First-principles data

Q: What does LDA give for tetragonal GeS2 (space group I-42d)?
A: The lowest optical phonon frequency at Γ (imaginary shown as negative) is 91.38 cm^-1 and the average high-frequency dielectric constant is 6.700.

Q: What does PBE give for MgO6P2 (space group P4_2/mnm, No. 136)?
A: The calculated lowest direct bandgap is 1.979 eV.

Task: estimate the SevenNet-0 (machine-learned potential) result for FeNO2Sr (space group P4/mmm, No. 123) (biaxially strained by +2% in the (001) plane, cell otherwise fixed).
Answer: strain energy 6.236 meV atom⁻¹ and average in-plane normal stress (+ tensile, − compressive) 4.332 GPa

Q: What does PBE give for A15 Cr3Ge (+2% (001) biaxial strain)?
A: The atomic volume is 12.4 A^3/atom.